| Crystal | Space group | Functional | Result | observed |
|---|---|---|---|---|
| wurtzite beryllium oxide | - | PET-OMAD-S (machine-learned potential) | G_H 143.3 GPa; aggregate Young's modulus Y (VRH) 350.1 GPa; C11 413.6 GPa; C12 125.4 GPa; C13 82.53 GPa; C33 476.7 GPa | shear modulus 143 GPa (density 2.84 g/cm3, not fully dense), Young's modulus 310 GPa (ceramic), C11 470 GPa (bromellite, 298 K), C12 126.5 GPa (wurtzite, 298 K, ultrasonic), C13 88.48 GPa (hexagonal, single crystal, 298 K), C33 491.6 GPa (wurtzite, 298 K, ultrasonic) |
| WIr2Cu | I4/mmm | PET-OMat-S (machine-learned potential) | G_H 120.7 GPa; aggregate Young's modulus Y (VRH) 316.8 GPa; C11 374.9 GPa; C12 215.8 GPa; C13 237.9 GPa; C33 408.9 GPa | - |
| La2Zn3Al | Cm | PET-OMAD-S (machine-learned potential) | G_H 26.71 GPa; aggregate Young's modulus Y (VRH) 69.11 GPa; ν_VRH 0.294; speed of sound (longitudinal, polycrystalline) 3.697 km/s; shear sound speed (polycrystalline) 1.998 km/s; Debye temperature Θ_D from the average sound velocity 241.7 K | - |
| PdPt3Ag4 | C222 | EAM (force field) | G_H 54.13 GPa; aggregate Young's modulus Y (VRH) 148.2 GPa; frequency of the highest optical mode at Γ in the computed cell 208.9 cm-1; ΔH_mix relative to PdAg (I41/amd) and PtAg (I41/amd) 17.93 meV atom⁻¹; ν_VRH 0.369; speed of sound (longitudinal, polycrystalline) 4.135 km/s | - |
| TiRuAl2 | F-43m | PET-OMAD-S (machine-learned potential) | G_H 44.60 GPa; aggregate Young's modulus Y (VRH) 122.1 GPa; C11 171.6 GPa; C12 145.8 GPa; C44 95.40 GPa; ν_VRH 0.368 | - |
| SrCd2O3 | Immm | DFT (PBEsol) | G_H 38.06 GPa; aggregate Young's modulus Y (VRH) 101.8 GPa; ν_VRH 0.338; speed of sound (longitudinal, polycrystalline) 4.787 km/s; shear sound speed (polycrystalline) 2.369 km/s; Debye temperature Θ_D from the average sound velocity 323.1 K | - |
| Al2SiS | I-42d | PET-OMAD-S (machine-learned potential) | G_H 32.16 GPa; aggregate Young's modulus Y (VRH) 82.97 GPa; C11 92.54 GPa; C12 54.90 GPa; C13 49.43 GPa; C33 100.2 GPa | - |
| Li2BaCaSb2 | P-3m1 | DFT (LDA) | G_H 31.84 GPa; aggregate Young's modulus Y (VRH) 75.57 GPa; C11 88.32 GPa; C12 17.09 GPa; C13 21.08 GPa | - |